First-principles data

Calculations on a substitutional zirconium impurity at the titanium site in tetragonal Ti2Ga (space group No. 139) (1 in every 18 substituted) with DFT-PBEsol yield a ΔE_sub of 0.3 eV.

With DFT-PBEsol, we obtain for a substitutional nitrogen impurity at the oxygen site in tetragonal Fr2WOCl5 (space group No. 107) (1 in every 4 substituted) (remark: doubtful: the cell isn't fully relaxed) a DOS within ~0.4 eV of EF of 0.277 states/eV per atom.

With PET-OMat-S+D3(BJ) (machine-learned potential), we obtain for a neutral sulfur monovacancy (site 4 of 6) in trigonal TiSn3S6Se2 (space group No. 156) (pure-element reservoirs, 36-atom supercell) a ΔEf of 1.6 eV.

With DFT-PBEsol, we obtain for P substituting for Sb in CdSb2 (space group P-3m1) (1 in 18) a DOS within ~0.4 eV of EF of 0.438 states/eV per atom.

Calculations on a substitutional antimony impurity at the sulfur site (site 4 of 4) in monoclinic CsCrP2S7 (space group No. 5) (1 in every 28 substituted) with M11 (remark: doubtful) yield a calculated largest gap near EF of 5.997 eV, a calculated E_LUMO − E_HOMO of 5.997 eV, a net spin magnetisation per cell of 11 Bohr magnetons and a highest spin moment of any atom of 3.358 Bohr magnetons.

Calculations on tetragonal Zn2SiSe4 (space group No. 122) with DFT-HSE06 yield an E_f of -0.6 eV per atom.

With PET-OMat-S (machine-learned potential), we obtain for a substitutional iodine impurity at the sulfur site (site 1 of 5) in trigonal Hf3Ta2S5Se5 (space group No. 156) (1 in every 15 substituted) (remark: doubtful: it includes the strain energy of another functional's geometry) a ΔE_sub of 0.5 eV.

Calculations on the (110) surface of Sr2PtH6 (space group Cmce) (10.2 Å film) with DFT-HSE06 yield a valence band maximum below the vacuum level of 4.5 eV.

With DFT-r2SCAN, we obtain for trigonal Ra4Mg4Sb3PH4 (space group No. 156) an E_f of -0.8 eV per atom.

Calculations on a neutral O interstitial in In3Ga3P4As2 (space group Pmm2) (24-atom cell, from the pure elements) with vdW-DF-cx (remark: doubtful: it includes the strain energy of another functional's geometry) yield a ΔEf of -1.7 eV.

With DFT-r2SCAN, we obtain for a neutral tin monovacancy in tetragonal Au2Cu2Sn (space group No. 127) (30-atom supercell) a DOS within ~0.4 eV of EF of 0.282 states/eV per atom.

Calculations on a sheet of Hf3TiS8 (space group R-3m) (3 layers) with rVV10 yield a cleavage energy of 0.4 J m⁻².

With MACE-MPA-0 (machine-learned potential), we obtain for tetragonal Ba2MgS2I2 (space group No. 139) an elastic stiffness coefficient c44 of 12.82 GPa, a polycrystalline Poisson's ratio ν (Hill average) of 0.274, a longitudinal sound velocity vl (polycrystalline) of 3.621 km/s, a transverse sound velocity vt of the polycrystalline aggregate of 2.021 km/s and an elastic-constant Debye temperature TD of 209.6 K.

Calculations on the (100) tetragonal CaMgZn2Al surface (space group No. 119) (8.4-Å-thick slab) with DFT-HSE06 yield a work function of 3.4 eV.

Calculations on the (11-20) rhombohedral CoNi2Zn surface (space group No. 166) (5.0-Å-thick slab) with DFT-r2SCAN yield a net magnetic moment μ of 0.8 μB per atom.

With DFT-r2SCAN, we obtain for the (0001) surface of MnPt3 (space group P63/mmc) (6.7 Å film) a DOS within ~0.2 eV of EF of 0.845 states/eV per atom and a highest spin moment of any atom of 4.246 Bohr magnetons.